Simulation summary

Within PBE+D3(BJ), Ga₂Al₂N₃As (No. 156) is found to have a calculated electronic band gap of 0.00 eV.

the tantalum niobium oxide TaNbO₅ (No. 10) was studied in DFT (PBE), where its conduction-band effective mass equals 1.43 m_e.

the indium aluminum gallium sulfide In₂AlGaS₆ (No. 1) was studied in MACE-MPA-0 (machine-learned potential), where its V/N equals 25.5 Å³/atom.

ScBN₂ (No. 187) was studied in rVV10, where its wavenumber of the lowest-lying optical phonon at the Brillouin zone centre (negative if imaginary) equals -426.6 cm⁻¹.

Within optB86b-vdW, the strontium tin titanium oxide Sr₃SnTi₂O₉ (No. 164) is found to have a reciprocal of the direction-averaged inverse hole effective mass of 1.088 m_e.

ScBi2FeO6 (R3) was studied in PET-OMat-S (machine-learned potential) (remark: not the ground state), where its Hill shear modulus equals 48.31 GPa, its aggregate Young's modulus Y (VRH) equals 125.4 GPa, its elastic stiffness coefficient c11 equals 206.2 GPa, its elastic stiffness coefficient c12 equals 105.3 GPa, its elastic stiffness coefficient c13 equals 50.55 GPa and its elastic stiffness coefficient c33 equals 141.6 GPa.

Within SCAN, WN (P63mc) (-3.6% biaxial strain in the (0001) plane, other dimensions held) is found to have an electronic density of states near the Fermi level (within about 0.2 eV) of 0.557 states/eV per atom, a Fermi-surface average of v_F of 4.711 10⁵ m/s, an E_strained − E_unstrained of 70.62 meV/atom and an average in-plane stress (σ_xx + σ_yy)/2 (tensile > 0) of -28.27 GPa.

the lithium scandium cobalt hydride LiScCoH₅ (No. 129) (-1.5% (001) biaxial strain) was studied in DFT (PBE), where its V/N equals 8.2 Å³/atom.

Within DFT (PBEsol), Al₂PAs (No. 160) (+2.25% (112̄0) biaxial strain) is found to have an a-axis length of 3.995 angstrom, a lattice constant c of 19.75 angstrom, a crystal density of 2.970 g/cm^3, a nearest-neighbor distance averaged over all atoms of 2.418 angstrom, a minimum first-shell distance around As of 2.448 angstrom and a longest As–neighbour distance in the first coordination sphere of 2.497 angstrom.

the indium gallium zinc oxide InGaZnO₄ (No. 160) was studied in DFT (PBE) (remark: without LO-TO splitting), where its top zone-centre optical mode equals 601 cm⁻¹.

Tl₃NbS₂Se₂ (No. 42) ((001)-plane biaxial strain: -3.6%, cell clamped out of plane) was studied in HSE06@PBE, where its calculated minimum vertical band gap equals 1.895 eV.

Within DFT (r2SCAN), Ni4ZnPb (P-6m2) (remark: doubtful) is found to have an electronic density of states near the Fermi level (within about 0.2 eV) of 0.639 states/eV per atom.